DFT results

When a C atom (bonded to 2 H and 2 C; C-C 1.53 Å; one of 2 alike) of intact adsorbed HexSH on dried a-SiO<sub>2</sub> slab with a free OH coverage of 1.4 nm⁻² and strained Si exposed at the surface (surface coverage 0.69 nm⁻²) is calculated with r2SCAN+rVV10 (remark: one small patch, and a learned potential made the glass; the surface is metastable, as it has a lower form), the C-H bond length (min) is 1.09 Å, the maximum C–H bond length is 1.10 Å and the height along the surface normal, measured from the adsorbate-free slab's topmost heavy atom is 0.6 Å.
When a C atom (bonded to 3 H and Al; one of 2 alike) of intact adsorbed AlMe2(OiPr) on Ru(0001) with a quarter monolayer of atomic oxygen adsorbed at hcp hollows in a (2×2) arrangement (surface coverage 0.99 nm⁻²) is calculated with r2SCAN+rVV10, the C-H bond length (min) is 1.09 Å, the maximum C–H bond length is 1.10 Å, the C-Al bond distance is 1.96 Å and the height along the surface normal, measured from the adsorbate-free slab's topmost heavy atom is 2.6 Å.
We ran r2SCAN+rVV10 on a C atom (in C3H9Si; bonded to 3 H and Si; one of 3 alike) of reacted SiMe3(NHSiMe3) (split into C3H9Si (on O) and C3H10NSi (on Hf)) on HfO<sub>2</sub>(-111) (monoclinic, clean surface) (surface coverage 0.76 nm⁻²) (remark: other products may be lower) and found that its C-H bond length (min) is 1.09 Å, its maximum C–H bond length is 1.10 Å, its C-Si bond distance is 1.87 Å and its height along the surface normal, measured from the adsorbate-free slab's topmost heavy atom is 2.3 Å.
When a C atom (in C8H24N4Ta; bonded to 3 H and N; one of 8 alike) of reacted Ta(NMe2)5 (split into C8H24N4Ta (on Mo) and C2H6N (on Mo)) on adsorbate-free Mo (110) facet (surface coverage 0.89 nm⁻²) is calculated with r2SCAN+rVV10 (remark: other products may be lower), the C-H bond length (min) is 1.09 Å, the maximum C–H bond length is 1.10 Å, the C-N bond distance is 1.45 Å and the height along the surface normal, measured from the adsorbate-free slab's topmost heavy atom is 5.3 Å.